Calculated properties

Formula, Case, Functional, ¹³C hyperfine tensor eigenvalue with the smallest absolute value [MHz], A(¹³C) principal value (second largest in magnitude) [MHz], Largest-magnitude principal value of the ¹³C hyperfine tensor [MHz], Core spin-polarisation contribution to the ¹³C Fermi contact term [MHz]
4H-silicon carbide, "complex of a gallium substitutional on silicon and a vanadium substitutional on silicon, 4H polytype, charge -1, spin 1/2, on the hexagonal site of Si and the quasi-cubic site of Si, about Cs symmetry, nucleus: C with 2 Si at 1.84 Å, 1 V at 1.92 Å and 1 Ga at 2.02 Å, 1.92 Å from the atom with the most spin", HSE06, -21.5, -21.7, -27.6, 4.82